DFT results

crystal & space group & case & functional & remark & result \\
\hline
adsorbed SiH$_2$Cl$_2$ on a hydroxylated monoclinic ZrO$_2$($\bar{1}$11) slab with 2.3 terminal OH, 2.3 bridging OH and 2.3 H$_2$O per square nanometre & - & undissociated, 0.75 molecules/nm² & HSE06-D3//r2SCAN+rVV10 & not checked against measurements; partly dissociated, with a bond stretched by over 18%; at best metastable, as a reacted form is lower in r2SCAN+rVV10; a bond of the surface opens & adsorption energy (negative if bound) -1.55 eV \\
Pb2ZrTiO6 & R3m & Ni on Ti's site & HSE06 hybrid DFT & less sure for a partly filled d or f shell; the host's gap is unsure; this method missed its lab check & transition level above valence band (+2/-1) 0.42 eV; transition level below conduction band (+2/-1) 3.50 eV; transition level above valence band (-1/-2) 0.48 eV; transition level below conduction band (-1/-2) 3.44 eV \\
HfSSe/ZrS$_2$ heterobilayer (HfSSe on top, S-Hf-Se from the bottom) with the top layer slid 5/6 of the long cell diagonal from AbC CbA stacking & - & in-plane positions lettered from the bottom up, anions as capitals, layers strained to match, AbC AcB corresponds to 1/3 & r2SCAN+rVV10 & not checked against measurements & energy relative to AbC AcB stacking 38.23 meV per unit cell; interlayer spacing between the facing atomic planes 3.359 Å; electrostatic potential step (vacuum above minus below) -27.7 mV \\
amorphous GaZnO_x (Ga/Zn = 1/2) & - & O atom (bonded to 4 Zn; 2.13 Å from the defect) at an O vacancy with one H 3.9 Å away (charge -1; as H on metal; the missing O was bonded to 4 Zn; the metals nearest to the vacant site are Zn at 1.6 Å, Zn at 1.8 Å, Zn at 1.9 Å, Zn at 2.1 Å and Zn at 2.9 Å) & HSE06 on r2SCAN geometries & such values missed their lab check; a learned potential made the glass; it may ionize in a larger cell; metals trap two of the electrons, and in HSE06 such forms are almost never as stable as charge +1 & quadrupole coupling C_Q of ¹⁷O 0.44 MHz \\
the aqueous cleavage of the Si-Si bond of SiF3-SiH2BH3⁻ (a cluster model of boron-doped silicon) by F⁻ & - & 3 further explicit waters, etchant at 1 mol/L, an alternative to the lowest path found, associative path & PBE0-D3(BJ)/SMD//B3LYP-D4 & this method missed its lab check; rough, as a constrained structure stands in for a saddle; continuum solvation is poor at so high a charge & Gibbs energy barrier at 25 °C (largest rise from the reactants or any minimum reached first) 140.4 kJ/mol \\
a-Si$_2$N$_2$O with 1.7 NH$_2$/nm², 3.4 OH/nm² and 3.4 NH/nm² & - & Cl atom (bonded to B; one of 3 alike) of intact adsorbed BCl3, adsorbate coverage of 0.85 per nm² & PBEsol ΔSCF on r2SCAN+rVV10 geometries & its lab check passed, but had no case like this; one small patch, and a learned potential made the glass; the surface is metastable, as it has a lower form; a bond of the surface opens & core-level Cl 2p3/2 binding energy (from the vacuum level of the adsorbate-free surface, calibrated to one measured line) 203.31 eV \\
β-Si$_3$N$_4$(0001) functionalized with NH$_2$ at 6.0/nm² and NH at 6.0/nm² & - & band of the rock of NH2 bonded to Si (mixed with the Si-N stretch of NH2 bonded to Si; motion of the slab's own bonds; the lower in wavenumber of 2 such; one mode per cell) at the reacting site after the step N-H* + HfBr4 → N-HfBr3* + HBr, A$_{cell}$ = 1.5 nm² & r2SCAN+rVV10 & not checked against measurements; the product may have lower forms; less sure, as it couples to atoms that were held & infrared intensity (per cell, field normal to the surface) 7.4 km/mol \\
lone Pd ad-atom directly on TiC(100), with no layer in between & - & - & r2SCAN+rVV10 & - & distance to the nearest C atom (at its lowest site) 1.95 Å; height above the clean surface's outermost atom (at its lowest site) 1.88 Å; Bader charge (at its lowest site) -0.20 e; magnitude of its Hirshfeld spin moment (at its lowest site) 0.00 μB \\
Dy$_2$O$_3$ & Ia$\bar{3}$, cubic & $\mathrm{Cl_{i}}$ center, μ$_i$ = μ$_i$(pure element) for every species & r2SCAN with HSE06 band edges & a lower state may be missing; the guest may have taken a host atom's site; the guest's 4f shell is frozen; not checked against measurements & formation energy with Fermi level in mid gap 1.38 eV \\
amorphous ZnSnO3 & - & reaction Zn-O + NH3 → Zn-NH2 + H-O of one molecule with one Zn-O bond, at one 1.96 Å bond picked for a low product, with the attacked Zn bonded to 4 O, and the leaving O to 3 Zn and 1 Sn at angles of 98°, 109° and 148° to the bond & r2SCAN+rVV10 & barely checked against measurements; a learned potential made the glass; other bonds change too; probably about 0.2 eV too low, to judge by coupled cluster on molecules; the search is unsure in glasses with a metal; the attacked bond doesn't fully break; includes a lasting rearrangement of the glass & transition-state energy (relative to the free gas and the empty glass) 1.63 eV \\
a-In–Ga–Zn–O with cation ratio In:Ga:Zn = 1:3:6 & - & In atom (bonded to 5 O at 2.08 to 2.36 Å), quenched structure 6, no defects & r2SCAN with semicore states & such values missed their lab check, which had only other elements; a learned potential made the glass & quadrupole coupling C_Q of ¹¹⁵In 297 MHz \\
2H-phase WSe$_2$ (P63/mmc) with 2.08% P-for-Se substitution (dopant concentration 6.7×10²⁰ cm⁻³) & - & layered bulk crystal, periodic neutral dopants, pristine r2SCAN+rVV10 cell, no SOC & LAK on r2SCAN+rVV10 geometries & not checked against measurements & computed band gap of the undoped host 1.201 eV \\
zincite (ZnO) & - & $\mathrm{Ag_{Zn}}$–$\mathrm{In_{Zn}}$ center, charge +1, spin 1/2, about C1 symmetry, nucleus: Zn with 4 O at 1.95 to 1.99 Å, 3.05 Å from the atom with the most spin & HSE06 hybrid DFT & the isotropic part lacks core polarization & principal ⁶⁷Zn hyperfine value (smallest in size) -4.66 MHz; principal ⁶⁷Zn hyperfine value (middle in size) -6.90 MHz; principal ⁶⁷Zn hyperfine value (largest in size) -7.39 MHz \\
bond-breaking step NH$_3$* → NH$_2$* + hydrogen adatom on iridium (211) with a preadsorbed NH density of 9.1 nm⁻² & - & lateral cell area: 1.09 nm² & optB88-vdW//rev-vdW-DF2 & the same calculation in rev-vdW-DF2 missed its lab check on clean surfaces' barriers & activation barrier from the adsorbed reactant 1.43 eV; energy of the transition state relative to the gas-phase reactant 0.49 eV; energy of the transition state less that on the clean surface, both relative to the gas 0.96 eV \\
amorphous InGaO_x (In/Ga = 3/1) & - & In atom (bonded to 5 O; 2.92 Å from the defect) at interstitial H (charge -1; as a hydroxyl; nearest metals In at 2.3 Å, In at 2.4 Å, In at 2.7 Å, In at 2.9 Å and In at 2.9 Å) & r2SCAN meta-GGA & not checked against measurements; a learned potential made the glass; metals trap two of the electrons, and in HSE06 such forms are almost never as stable as charge +1; without the cell's charged background, about 0.2 eV higher per unit of positive charge; with the core hole its sign may differ & initial-state In 1s binding-energy shift (relative to its element's mean in the defect-free film) 0.59 eV; initial-state In 1s binding-energy shift (relative to the same atom without the defect) 0.33 eV \\
4H-SiC & P63mc & Ga on Si's site next to P on Si's site, 4H polytype, charge 0, on the Si site with 4 C at 1.89 to 1.90 Å and the Si site with 4 C at 1.88 to 1.89 Å, atom: Ga with 4 C at 1.99 to 2.03 Å, part of the defect & r2SCAN meta-GGA & - & Bader charge of Ga (ground state) 1.25 e \\
clean Ge(001)-2×1 & - & neutral N atom on Ge's site, 1.28 nm² cell & HSE06-D3(BJ)//r2SCAN+rVV10 & r2SCAN+rVV10 missed its lab check; includes a rearrangement of the surface & segregation energy from the ninth atomic layer to the third atomic layer (between the dimer rows) (negative if favourable) 0.00 eV \\
monolayer SnSiSeTe in the SnS structure (Si, Te above, Sn, Se below) & - & geometry optimization started from a polar phase & DFT-LDA & not checked against measurements; another form is lower than the polar one & effective charge of a metal atom over its polar displacement 7.2 e \\
alpha-quartz GeO2 & P3121 & N on O's site next to N on O's site, charge +1, spin 1/2, about C1 symmetry, nucleus: O with 2 Ge at 1.73 to 1.75 Å, 2.72 Å from the atom with the most spin & DD-PBE0 on HSE06 geometries & - & isotropic ¹⁷O hyperfine coupling a -18.9 MHz; axial ¹⁷O hyperfine coupling b (A∥ = a + 2b) -1.93 MHz; quadrupole coupling eQVzz/h of ¹⁷O -7.65 MHz; net spin on the atom (in its Voronoi cell) 0.012 electrons \\
reaction of aqueous Ag(C$_3$H$_4$N$_2$)(OH) with C$_3$H$_3$N$_2$⁻ to form Ag(C$_3$H$_3$N$_2$)$_2$⁻ and H$_2$O & - & ligand, in any protonation state: pyrazole & r2SCAN-D4/SMD//B3LYP-D4 with no outer waters & the same calculation in ωB97M-V/SMD missed its lab check; the method's mean absolute error on like measurements is 10.1 log units & log10 of the binding constant at 25 °C 10.3 \\
clean CoSi$_2$(111) surface with Si–Co–Si trilayer termination & - & O atom (bonded to Ru, and to Si of the surface; one of 4 alike) of intact adsorbed RuO4, adsorbate coverage of 0.91 per nm² & r2SCAN ΔSCF on r2SCAN+rVV10 geometries & its lab check passed, but had no case like this; partly dissociated, with a bond stretched by over 18%; may be in another magnetic state; at best metastable, as a reacted form is lower; a bond of the surface opens & core-level O 1s binding energy (from the Fermi level, calibrated to one measured line) 528.78 eV \\
the aqueous oxidation of the Ge-Si bond of GeH2F-SiH3 (a cluster model of SiGe) by H2O2 & - & 3 further explicit waters, etchant at 1 mol/L, multistep oxidation & PBE0-D3(BJ)/SMD//B3LYP-D4 & this method missed its lab check & Gibbs energy of the reactant complex relative to the separated reactants (25 °C) 23.4 kJ/mol; Gibbs energy of the intermediate relative to the separated reactants (with the bond whole, 25 °C) 69.1 kJ/mol; Gibbs energy of the second transition state relative to the separated reactants (Ge-O forms, Ge-Si breaks and O-O breaks, 25 °C) 100.6 kJ/mol; Gibbs energy of the product complex relative to the separated reactants (25 °C) -406.7 kJ/mol \\
single silver atom on the (100) face of nickel & - & - & RPBE & - & distance to the nearest Ni atom (at the easiest hop's saddle) 2.56 Å; height above the clean surface's outermost atom (at the easiest hop's saddle) 2.17 Å; Bader charge (at the easiest hop's saddle) 0.03 e; magnitude of its Hirshfeld spin moment (at the easiest hop's saddle) 0.02 μB \\
bilayer of GaSe-type Ga2SSe (S-Ga-Ga-Se from the bottom) on GaSe in AbbA BccB stacking & - & site order bottom to top, uppercase = anion, coherently strained layers & HSE06 on r2SCAN+rVV10 geometries & not checked against measurements & computed band gap 2.48 eV \\
VSi2 & P6222 & C40 structure, in shear on (0001) along [-12-10], other stresses relaxed & RPBE & the same calculation in r2SCAN missed its lab check & ideal shear strength (first peak of the true stress) 21.2 GPa \\
monoclinic HfO$_2$ & - & $\mathrm{Nb_{Hf}}$–$\mathrm{Sc_{Hf}}$ center, charge -1, spin 1/2, about C1 symmetry, nucleus: O with 3 Hf at 2.15 to 2.26 Å and 1 Nb at 2.17 Å, 2.17 Å from the atom with the most spin & r2SCAN on HSE06 geometries & - & quadrupole coupling eQVzz/h of ¹⁷O -1.02 MHz; net spin on the atom (in its Voronoi cell) 0.035 electrons \\
Mo at the CSL interface of Rh(111) with two graphene layers & - & area per solute 0.81 nm², commensurate at 13:16 surface cells, twist angle of 13.9°, in-plane strains of -1.6% and -1.6% in the graphene & RPBE+D4 & the same calculation in r2SCAN missed its lab check; an idealized interface, with no sites tried inside the graphene; its dispersion energy is unsure; its electronic state is unsure & Rice-Wang change in the work of separation per solute atom (negative if embrittling) (solute on the graphene fracture surface) 7.38 eV \\
H-terminated Ge(100)-(2×1), one H per dimer atom, with 0.8 HF per nm² adsorbed & - & removal of one surface atom as GeH2(g), A = 1.28 nm² per surface cell & rev-vdW-DF2//r2SCAN+rVV10 & not checked against measurements; a rebuilt layer, which a real surface needn't reach; an upper bound & removal energy (at the easiest site found, with any ligands taken from the surface) 3.25 eV \\
HfF$_4$(100) surface with one added formula unit of HfF$_4$ & - & reaction Hf* + 4 F* + 2 HI(g) → HfF2I2(g) + 2 HF(g) at the added Hf atom (originally bonded to 6 F), A = 1.52 nm² per surface cell & rev-vdW-DF2//r2SCAN+rVV10 & r2SCAN+rVV10 missed its lab check on which materials etch & overall reaction energy per atom removed 2.11 eV \\
reaction SiH3CH3* → CH3* + SiH3* on Si-terminated PtSi(011) (axes b < a < c) precovered with 17.7 Pt per nm² & - & lateral cell area: 1.58 nm² & optB88-vdW//rev-vdW-DF2 & not checked against measurements; an adsorbed state may be short-lived; it may split as it lands; a bond is so stretched that an adsorbate may be little more than its pieces & reaction energy (each species adsorbed separately) -1.20 eV \\
MoH2Cp2 adsorbed on Mo(321) precovered with 1.8 (Cp) per nm² & - & 1.67 nm² cell & rev-vdW-DF2 & an adsorbate's ring lies on the surface, and has nearly left its metal; an adsorbed state may be short-lived; it may split as it lands & shortest bond from adsorbate Mo to surface Mo 2.88 Å; shortest bond from adsorbate C to surface Mo 2.14 Å; shortest bond from adsorbate H to surface Mo 1.95 Å; longest C-C bond length within the adsorbate 1.52 Å; longest Mo-C bond length within the adsorbate 2.38 Å; longest Mo-H bond length within the adsorbate 2.07 Å \\
wurtzite AlN & P63mc & Hf on Al's site next to Li on Al's site, charge +1, spin 1, about Cs symmetry, nucleus: Al with 4 N at 1.87 to 1.89 Å, 1.89 Å from the atom with the most spin, mean of 2 alike, the lower in isotropic coupling's size of 2 such & PBEsol on HSE06 geometries & - & quadrupole coupling eQVzz/h of ²⁷Al 3.00 MHz; net spin on the atom (in its Voronoi cell) 0.001 electrons \\